Calculated properties

tetragonal PbZnS2 (P4mm)
functional: optB88-vdW
min. optical phonon freq. at Γ (imag. as negative): 49.61 1/cm

rhombohedral BiSbSeTe2 (R3m), +1.2% (0001) biaxial strain
functional: PET-OMat-S+D3(BJ) (machine-learned potential)
min. optical phonon freq. at Γ (imag. as negative): 45.61 1/cm

alpha-BeI2 (Ibam)
functional: r²SCAN+D3(BJ)
min. optical phonon freq. at Γ (imag. as negative): 42.36 1/cm

alpha-Zr (P63/mmc), -1.2% (0001) biaxial strain
functional: LDA
min. optical phonon freq. at Γ (imag. as negative): 42.71 1/cm

Cs2TiCl6 (Fm-3m), at 6 GPa
functional: PBEsol
min. optical phonon freq. at Γ (imag. as negative): 74.57 1/cm

In2S (Pn-3m)
functional: PET-MAD-S 1.6 (machine-learned potential)
min. optical phonon freq. at Γ (imag. as negative): -104.3 1/cm

AlB2-type VB2 (P6/mmm), -0.8% [1-100] uniaxial strain
functional: PBEsol
min. optical phonon freq. at Γ (imag. as negative): 481.4 1/cm

MgMn4O8 (F-43m)
functional: MACE-MPA-0 (machine-learned potential)
min. optical phonon freq. at Γ (imag. as negative): -294.5 1/cm

WC-type MoN, -1% [1-100] uniaxial strain
functional: LDA
min. optical phonon freq. at Γ (imag. as negative): 519.6 1/cm

Cu2ScGaO4 (Imm2)
functional: SevenNet-0 (machine-learned potential)
min. optical phonon freq. at Γ (imag. as negative): 35.12 1/cm

LaCd2 (P6/mmm)
functional: PBEsol
min. optical phonon freq. at Γ (imag. as negative): 72.58 1/cm

orthorhombic GeSiO4 (Cmmm), +1.6% (001) biaxial strain
functional: LDA
min. optical phonon freq. at Γ (imag. as negative): 182.9 1/cm

cubic ReO3, -1% [001] uniaxial strain
functional: r2SCAN
min. optical phonon freq. at Γ (imag. as negative): 339.2 1/cm

trigonal Ge3Sn (P-3m1), biaxially strained by +1.6% in the (0001) plane, cell otherwise fixed
functional: PBEsol
min. optical phonon freq. at Γ (imag. as negative): 35.57 1/cm

orthorhombic SiGe (Amm2), biaxially strained by +2.4% in the (100) plane, cell otherwise fixed
functional: Tersoff (force field)
min. optical phonon freq. at Γ (imag. as negative): 125.6 1/cm

rhombohedral K2ClBr (R-3m), +1.5% (0001) biaxial strain
functional: PBEsol
min. optical phonon freq. at Γ (imag. as negative): 85.45 1/cm

monoclinic Ga2AlBN4 (Pm)
functional: MACE-MPA-0 (machine-learned potential)
min. optical phonon freq. at Γ (imag. as negative): -195.7 1/cm

orthorhombic Ni2PdIr3Fe2 (Pmm2)
functional: PET-OMat-S (machine-learned potential)
remark: not the ground state
min. optical phonon freq. at Γ (imag. as negative): 98.41 1/cm

trigonal Te (P3221), uniaxial ε_[11-20] = +1.6%, ε_⊥ = 0
functional: PBEsol+D3
min. optical phonon freq. at Γ (imag. as negative): 66.61 1/cm

hexagonal AlInO3 (P63/mmc), +0.5% [0001] uniaxial strain
functional: PBEsol
min. optical phonon freq. at Γ (imag. as negative): 90.47 1/cm
one-third of the trace of the high-frequency dielectric tensor: 3.959
zero-frequency electronic refractive index (directional average): 1.990
birefringence n_∥ − n_⊥ relative to the optic axis: -0.050

CuPS2 (Amm2)
functional: PET-OMAD-S (machine-learned potential)
min. optical phonon freq. at Γ (imag. as negative): -296.7 1/cm

2H-TaS2
functional: r²SCAN+D3(BJ)-ATM
min. optical phonon freq. at Γ (imag. as negative): 19.24 1/cm

Al2AsN (P4/mmm), -4.5% uniaxial strain along [100]
functional: r2SCAN
min. optical phonon freq. at Γ (imag. as negative): -351.9 1/cm

orthorhombic CdCa3O4 (Cmmm), uniaxial ε_[100] = -1.5%, ε_⊥ = 0
functional: PET-OMAD-S (machine-learned potential)
min. optical phonon freq. at Γ (imag. as negative): 110.9 1/cm